Calculated properties

1. amorphous InGaZnO4, Ga atom (bonded to 4 O; 2.88 Å from the defect) at interstitial H (charge -1; as H on metal; nearest metals In at 1.8 Å, Zn at 2.0 Å, Ga at 2.9 Å, Ga at 3.0 Å and Ga at 3.2 Å): r²SCAN (remark: not checked against measurements; a learned potential made the glass; usually not the lowest form at this charge; includes a lasting rearrangement of the glass; without the cell's charged background, about 0.2 eV higher per unit of positive charge; with the core hole its sign may differ) Ga 1s BE shift (initial state only) vs. mean Ga BE of the defect-free film -0.24 eV, initial-state Ga 1s core-level binding energy shift relative to the same atom in the defect-free structure 0.04 eV
2. amorphous oxide with a metal composition of In:Ga:Zn = 1:2:1, Ga atom (bonded to 4 O; 3.63 Å from the defect) at an O vacancy (charge +2; the missing O was bonded to 2 In and 1 Ga; nearest metals Ga at 2.0 Å, In at 2.0 Å, In at 2.9 Å, In at 3.4 Å and Ga at 3.5 Å): r²SCAN (remark: not checked against measurements; a learned potential made the glass; includes a lasting rearrangement of the glass; without the cell's charged background, about 0.2 eV higher per unit of positive charge; with the core hole its sign may differ) Ga 1s BE shift (initial state only) vs. mean Ga BE of the defect-free film 0.29 eV, initial-state Ga 1s core-level binding energy shift relative to the same atom in the defect-free structure 0.13 eV
3. amorphous gallium-zinc oxide (5:1 Ga:Zn), Ga atom (bonded to 5 O; 2.44 Å from the defect) at interstitial H (charge -1; as H on metal; nearest metals Ga at 1.6 Å, Ga at 2.4 Å, Ga at 2.9 Å, Ga at 3.0 Å and Zn at 3.1 Å): r²SCAN (remark: not checked against measurements; a learned potential made the glass; usually not the lowest form at this charge; without the cell's charged background, about 0.2 eV higher per unit of positive charge; with the core hole its sign may differ) Ga 1s BE shift (initial state only) vs. mean Ga BE of the defect-free film 0.02 eV, initial-state Ga 1s core-level binding energy shift relative to the same atom in the defect-free structure 0.00 eV
4. amorphous oxide with a metal composition of In:Ga:Zn = 1:3:2, Ga atom (bonded to 4 O; 2.63 Å from the defect) at an O vacancy holding one H (charge -1; as H on metal; the missing O was bonded to 1 In and 3 Ga; nearest metals Ga at 1.8 Å, Ga at 2.2 Å, In at 2.2 Å, Ga at 2.4 Å and Ga at 3.0 Å): r²SCAN (remark: not checked against measurements; a learned potential made the glass; metals trap two of the electrons, and in HSE06 such forms are almost never as stable as charge +1; includes a lasting rearrangement of the glass; without the cell's charged background, about 0.2 eV higher per unit of positive charge; with the core hole its sign may differ) Ga 1s BE shift (initial state only) vs. mean Ga BE of the defect-free film 0.36 eV, initial-state Ga 1s core-level binding energy shift relative to the same atom in the defect-free structure 0.04 eV